PBEsol predicts that the isolated Al adatom on Cu(111) at an A step (square microfacet) (remark: the same calculation in r2SCAN+rVV10 missed its lab check on barriers) has an upper-terrace diffusion barrier (hopping) of 0.042 eV, a barrier to adatom hopping along the ascending step edge, on the lower terrace side of 0.333 eV, an activation energy for hopping down over the step edge, starting at the upper edge of 0.468 eV, a Schwoebel barrier for hopping over the step edge (descent saddle less terrace saddle) of 0.413 eV, a step-descent barrier by exchange, from the upper step edge of 0.157 eV and an excess energy of the exchange-descent transition state over the terrace-diffusion transition state of 0.102 eV.

RPBE gives a single Al adatom at a B-type step on Al(111) (remark: the same calculation in r2SCAN+rVV10 missed its lab check on barriers) an upper-terrace diffusion barrier (hopping) of 0.077 eV, a barrier to adatom hopping along the ascending step edge, on the lower terrace side of 0.385 eV, an activation energy for hopping down over the step edge, starting at the upper edge of 0.106 eV, a Schwoebel barrier for hopping over the step edge (descent saddle less terrace saddle) of 0.088 eV, a step-descent barrier by exchange, from the upper step edge of 0.059 eV and an excess energy of the exchange-descent transition state over the terrace-diffusion transition state of 0.041 eV.

PBEsol gives a single Au adatom at a close-packed step of Mo(110) (remark: the same calculation in r2SCAN+rVV10 missed its lab check on barriers) an upper-terrace diffusion barrier (hopping) of 0.222 eV, a barrier to adatom hopping along the ascending step edge, on the lower terrace side of 0.275 eV, an activation energy for hopping down over the step edge, starting at the upper edge of 0.337 eV and a Schwoebel barrier for hopping over the step edge (descent saddle less terrace saddle) of 0.140 eV.

PBEsol gives an isolated Ir adatom at an Mn-alloyed B-type step edge on Ir(111) (Mn in alternate edge sites) (remark: the same calculation in r2SCAN+rVV10 missed its lab check on barriers; the adatom is metastable, as it's lower once it enters or rearranges the surface; the added element's arrangement is assumed) an upper-terrace diffusion barrier (hopping) of 0.395 eV, a barrier to adatom hopping along the ascending step edge, on the lower terrace side of 0.782 eV, an activation energy for hopping down over the step edge, starting at the upper edge of 0.723 eV, a Schwoebel barrier for hopping over the step edge (descent saddle less terrace saddle) of 0.059 eV, a step-descent barrier by exchange, from the upper step edge of 0.195 eV and an excess energy of the exchange-descent transition state over the terrace-diffusion transition state of -0.470 eV.

r²SCAN+rVV10 gives Mo/Ru(0001) (single adatom, B step, triangular microfacet) (remark: this method missed its lab check on barriers; the slab's magnetism may be an artefact) an upper-terrace diffusion barrier (hopping) of 0.594 eV, a barrier to adatom hopping along the ascending step edge, on the lower terrace side of 0.740 eV, an activation energy for hopping down over the step edge, starting at the upper edge of 0.894 eV, a Schwoebel barrier for hopping over the step edge (descent saddle less terrace saddle) of 0.562 eV, a step-descent barrier by exchange, from the upper step edge of 0.489 eV and an excess energy of the exchange-descent transition state over the terrace-diffusion transition state of 0.157 eV.

PBEsol gives an isolated Rh adatom at an In-alloyed B-type step edge on Rh(111) (In in alternate edge sites) (remark: the same calculation in r2SCAN+rVV10 missed its lab check on barriers; the adatom is metastable, as it's lower once it enters or rearranges the surface; the added element's arrangement is assumed) an upper-terrace diffusion barrier (hopping) of 0.202 eV, a barrier to adatom hopping along the ascending step edge, on the lower terrace side of 0.722 eV, an activation energy for hopping down over the step edge, starting at the upper edge of 1.052 eV, a Schwoebel barrier for hopping over the step edge (descent saddle less terrace saddle) of 0.861 eV, a step-descent barrier by exchange, from the upper step edge of 0.240 eV and an excess energy of the exchange-descent transition state over the terrace-diffusion transition state of 0.050 eV.

r²SCAN+rVV10 predicts that the isolated Mo adatom on Co(0001) at an A step (square microfacet) (remark: this method missed its lab check on barriers; functionals disagree on its spin) has an upper-terrace diffusion barrier (hopping) of 0.252 eV, a barrier to adatom hopping along the ascending step edge, on the lower terrace side of 0.342 eV, an activation energy for hopping down over the step edge, starting at the upper edge of 0.567 eV, a Schwoebel barrier for hopping over the step edge (descent saddle less terrace saddle) of 0.632 eV, a step-descent barrier by exchange, from the upper step edge of 0.131 eV and an excess energy of the exchange-descent transition state over the terrace-diffusion transition state of 0.196 eV.

RPBE gives a single W adatom at a close-packed step of Ag(100) (remark: the same calculation in r2SCAN+rVV10 missed its lab check on barriers; the adatom is metastable, as it's lower once it enters or rearranges the surface) an upper-terrace diffusion barrier (hopping) of 0.321 eV, a barrier to adatom hopping along the ascending step edge, on the lower terrace side of 0.383 eV, an activation energy for hopping down over the step edge, starting at the upper edge of 0.762 eV, a Schwoebel barrier for hopping over the step edge (descent saddle less terrace saddle) of 0.482 eV, a step-descent barrier by exchange, from the upper step edge of 0.237 eV and an excess energy of the exchange-descent transition state over the terrace-diffusion transition state of -0.043 eV.